Computed values

According to r²SCAN, the Ta (bcc) Sigma 19 (331)/[11̄0] symmetric tilt boundary (remark: may depend on the cell's size) has a radius of the largest empty sphere, measured to the nearest atom center of 2.21 Å. According to r²SCAN, the Σ57 (227)[1-10] symmetric tilt grain boundary in fcc Cu (remark: a lower structure may exist) has a radius of the largest empty sphere, measured to the nearest atom center of 1.92 Å. At the r²SCAN level, the Σ25 (710)[001] symmetric tilt grain boundary in diamond-cubic Si shows a radius of the largest empty sphere, measured to the nearest atom center of 2.76 Å. At the r²SCAN level, the (336̄1) TB in WC-type TaN shows a radius of the largest empty sphere, measured to the nearest atom center of 2.15 Å. At the r²SCAN level, the Σ3 (110) twist grain boundary in rock-salt MgO shows a radius of the largest empty sphere, measured to the nearest atom center of 2.38 Å. According to r²SCAN, the Σ3 (552)/(112) asymmetric tilt grain boundary about [11̄0] in NiAl (CsCl structure) (remark: a lower structure may exist) has a radius of the largest empty sphere, measured to the nearest atom center of 2.00 Å. At the r²SCAN level, the Σ27 (552)[1-10] symmetric tilt grain boundary in bcc W shows a radius of the largest empty sphere, measured to the nearest atom center of 2.11 Å. At the r²SCAN level, the [11̄0] asymmetric tilt Σ3 (771)/(113) GB of C (diamond structure) (remark: a lower structure may exist; may depend on the cell's size) shows a radius of the largest empty sphere, measured to the nearest atom center of 1.89 Å. According to r²SCAN, the asymmetric 29° grain boundary (3 -1 0)/(-1 1 0) in δ-Ni2Si (remark: may depend on the cell's size) has a largest void radius, taken to atomic centers with no atomic radius subtracted of 1.98 Å. At the r²SCAN level, the [11̄0] symmetric tilt boundary Σ17(223) in Rh (fcc) shows a radius of the largest empty sphere, measured to the nearest atom center of 2.08 Å. According to r²SCAN, Σ5 (310)[001] symmetric tilt grain boundary in fcc Al has a radius of the largest empty sphere, measured to the nearest atom center of 2.30 Å. At the r²SCAN level, an hcp Ru bicrystal interface, asymmetric 77° grain boundary, plane pair (9 5̄ 4̄ 3̄)/(3̄ 8 5̄ 7̄) shows a largest void radius, taken to atomic centers with no atomic radius subtracted of 2.13 Å.